Simulation summary

AtIBr2 in Cmc21, no. 36 by optB86b-vdW (remark: doubtful) → conduction-band effective mass 0.33 mₑ
MnCr6Al6 in Immm, on the lattice of MnCr6Ga6 by LDA (VWN) → DOS near E_F (about ±0.4 eV) 0.871 states/eV per atom, maximum spin magnetic moment on a single atom 3.214 μB
Nb2NiPt in P2/m, no. 10 by WC → DOS near E_F (about ±0.2 eV) 0.977 states/eV per atom
Al4NAsSb2 in P3m1, no. 156 by HSE → theoretical electronic band gap 0.00 eV